Calculated properties

At the DFT (r2SCAN) level, Pd3Se [Cmcm, no. 63] shows an ε2 at 0.5 eV excluding the intraband (Drude) term of 84, an ε2 at 0.75 eV excluding the intraband (Drude) term of 47, an ε2 at 1 eV excluding the intraband (Drude) term of 39, an ε2 at 1.25 eV excluding the intraband (Drude) term of 30, an ε2 at 1.5 eV excluding the intraband (Drude) term of 22 and an ε2 at 2 eV excluding the intraband (Drude) term of 20. At the DFT (r2SCAN) level, Ir [R-3m] shows an ε2 at 0.5 eV excluding the intraband (Drude) term of 122, an ε2 at 0.75 eV excluding the intraband (Drude) term of 80, an ε2 at 1 eV excluding the intraband (Drude) term of 62, an ε2 at 1.25 eV excluding the intraband (Drude) term of 52, an ε2 at 1.5 eV excluding the intraband (Drude) term of 42 and an ε2 at 2 eV excluding the intraband (Drude) term of 35. According to DFT (r2SCAN), CuPtS4Sn [Imma, no. 74] has an ε2 at 3 eV excluding the intraband (Drude) term of 7.0 and an ε2 at 5 eV excluding the intraband (Drude) term of 9.1. At the DFT (r2SCAN) level, Ba2Au4InAl3 [P-4m2] shows an ε2 at 3 eV excluding the intraband (Drude) term of 5.7 and an ε2 at 5 eV excluding the intraband (Drude) term of 6.2.